DFT results

Compound  Symmetry  Case  Method  Remark  Result
HfZr5In4  P4/mmm  -  r2SCAN+SOC  doubtful: it includes the strain energy of another functional's geometry  formation enthalpy -0.36 eV per atom
Ni6Zn2C  Fm-3m  -  LDA  -  density of states within about 0.4 eV of the Fermi energy 0.481 states/eV per atom
SnGe<sub>4</sub>Se<sub>2</sub>Te<sub>3</sub>  #160  -  MACE-MPA-0 (machine-learned potential)  -  volume 27.1 Å3/atom
boron monoselenide  #164  2D sheet, 1 ML  rVV10  -  conduction band minimum below the vacuum level 2.90 eV
brownmillerite-type Ca<sub>2</sub>MnAlO<sub>5</sub>  -  Cl at the O position (Cl<sub>O</sub>) (next to 2 Al), substitution level 1/20  HISS  -  density of states within about 0.4 eV of the Fermi energy 0.019 states/eV per atom; cell spin magnetic moment 17 μ_B; largest single-site spin moment (m<sub>max</sub>) 3.873 μ_B
PdAu3In3Sn3  P3m1  -  HISS  -  density of states within about 0.2 eV of the Fermi energy 0.286 states/eV per atom
SrAuP  #194  Cd at the Au position (Cd<sub>Au</sub>), substitution level 1/8  HSE06  -  calculated HOMO-LUMO gap 0.000 eV
BaZn3Ga4  P4/mmm  Cd substituting for Ga, 1 in 16  HSE12s  -  density of states within about 0.4 eV of the Fermi energy 0.349 states/eV per atom
wurtz-stannite MgCu<sub>2</sub>SiS<sub>4</sub>  -  Ti at the Cu position (Ti<sub>Cu</sub>), substitution level 1/8  PBEsol+DMFT  -  largest local d moment surviving at long times in the paramagnet 2.654 μ_B; largest instantaneous d-shell magnetic moment 2.787 μ_B
FeSbO4  Cmmm  -  r2SCAN  -  bulk modulus 201 GPa
(010)-oriented HfPdSi<sub>2</sub> surface  #26  film 20.9 angstroms in thickness  PBEsol  -  electron work function 3.39 eV
Ti<sub>2</sub>NbB<sub>4</sub>  #71  -  LDA  -  density of states within about 0.4 eV of the Fermi energy 0.331 states/eV per atom